* dissociative attachment process e + MoO₂I₂ → I⁻ + MoO₂I in the gas phase: ωB97M-V//ωB97X-D3(BJ) (remark: not checked against measurements) thermodynamic threshold (T = 0 K) -0.27 eV
* gas-phase dissociative ionization e⁻ + InH(NEtMe) → In(NEtMe)⁺ + H + 2 e⁻: PBE0-D3(BJ)//ωB97X-D3(BJ) (remark: not checked against measurements) thermodynamic threshold (T = 0 K) 7.74 eV
* electron-impact polar dissociation of P(OH) gas to OH⁻ + P⁺: ωB97M-V//ωB97X-D3(BJ) (remark: not checked against measurements) thermodynamic threshold (T = 0 K) 12.37 eV
* gas-phase reaction e + SiH₃O → Si(O)H₂ + H⁺ + 2e, parent molecule: siloxy radical: B2GP-PLYP-D3(BJ)//ωB97X-D3(BJ) (remark: not checked against measurements) thermodynamic threshold (T = 0 K) 14.72 eV
* gas-phase dissociative electron attachment e⁻ + SnMe3(CH2SiMe3) → SnMe2(CH2SiMe3)⁻ + CH3: ωB97M-V//ωB97X-D3(BJ) (remark: not checked against measurements) thermodynamic threshold (T = 0 K) 1.23 eV
* gas-phase dissociative electron attachment e⁻ + GeMeBr → GeBr⁻ + CH3: r2SCAN-D4//ωB97X-D3(BJ) (remark: not checked against measurements) thermodynamic threshold (T = 0 K) 1.01 eV
* gas-phase dissociative ionization e⁻ + TiCp(NMe2)3 → Ti(NMe2)3⁺ + Cp + 2 e⁻: PBE0-D3(BJ)//ωB97X-D3(BJ) (remark: not checked against measurements) thermodynamic threshold (T = 0 K) 8.87 eV
* dissociative attachment process e + TaCl₂I → I⁻ + TaCl₂ in the gas phase: PBE0-D3(BJ)//ωB97X-D3(BJ) (remark: not checked against measurements; a ground state's spin is unsure) thermodynamic threshold (T = 0 K) 0.37 eV